{"compound": "bilayer of α-In2Se3 (fourfold side down) on α-In2Se3 (fourfold side up) in AcBbA AbBcA stacking", "system": "under a normal load of 2 GPa, stacking sequence read from the bottom, uppercase = anion", "method": "r2SCAN+rVV10", "remark": "not checked against measurements; a layer's own planes slip at some shifts, so it may keep its form only by symmetry", "energy (enthalpy) relative to AcBbA BcCaB stacking [meV per unit cell]": 221.64, "interlayer spacing between the facing atomic planes [Å]": 3.562}